Calculated properties

Within r²SCAN, Au4Ag3Mg2 in No. 12 is found to have a L* (CIELAB colour) of 91, a CIE a* of 2, a yellowness (b*) of 10 and a colour coordinate C* (CIELAB) of 10. InCo4Ti3 in No. 166 was studied in r²SCAN, where its mean net atomic charge of Ti from Bader analysis equals 1.35 e, its mean net atomic charge of Co from Bader analysis equals -1.01 e and its mean net atomic charge of In from Bader analysis equals -0.03 e. CsLiSiP2 in C2/m was studied in r2SCAN+rVV10 shifted to the HSE06 gap, where its theoretical energy difference ΔE (absorption onset minus band gap) equals 0.31 eV, its direct absorption edge (α = 10 μm⁻¹) equals 2.91 eV, its α at 589 nm (direct transitions only) equals 0.83 per μm and its photovoltaic efficiency limit of a 0.5 μm film from direct optical transitions equals 20.3 %. CsCl-type potassium fluoride was studied in r²SCAN, where its number of 3p electrons per potassium atom in filled states equals 6.0, its DOS-weighted average of E − E_VBM over occupied K 3p states equals -10.30 eV, its number of 2p electrons per fluorine atom in filled states equals 5.9 and its DOS-weighted average of E − E_VBM over occupied F 2p states equals -0.50 eV. Sn4AuK3 in No. 59 was studied in r²SCAN, where its bulk modulus B0 equals 17 GPa. Within r2SCAN+rVV10, Ba2OSe in No. 31 is found to have a nearest-neighbour bond length d(Ba–O) of 2.53 Å and a nearest-neighbour bond length d(Ba–Se) of 3.21 Å. C32H26CoF6N4O6 in No. 2 was studied in r2SCAN+rVV10 shifted to the HSE06 gap, where its n(589 nm) at 48° from the b axis equals 1.60, its refractive index for 589 nm light polarised at an angle of 24° to the a-axis equals 1.74 and its 589 nm refractive index for polarization 30° off the c-axis equals 1.95. Within HSE, Ni3K2S4 in No. 69 is found to have a theoretical direct gap Eg^dir of 2.44 eV and a theoretical fundamental gap including spin–orbit effects of 2.15 eV. GaCuFe2 in No. 139 was studied in r²SCAN, where its number of 4p electrons per gallium atom in filled states equals 2.8 and its centroid of the occupied Ga 4p PDOS (EF = 0) equals -3.98 eV. Within r2SCAN+rVV10, CsLi2OsCl8 in P-1 is found to have an Os-projected spin moment magnitude from a calculation with spin-orbit coupling of 1.51 μ_B. C2H5Li2NO6S in No. 33 was studied in r2SCAN+rVV10, where its C11 equals 48.4 GPa, its C12 equals 29.5 GPa, its C13 equals 27.3 GPa, its C22 equals 64.3 GPa, its C23 equals 23.2 GPa and its C33 equals 57.9 GPa. Ca3Pd4Al2 in C2/m was studied in r²SCAN, where its bare intraband plasma frequency ħω_p equals 4.77 eV, its lowest principal unscreened plasma frequency equals 2.97 eV, its lowest plasmon excitation energy equals 7.33 eV, its plasmonic FOM (−Re ε/Im ε) at 633 nm equals 1.1, its αs (opaque sample) equals 33 % and its luminous transmittance of a 10 nm thick film equals 49 %.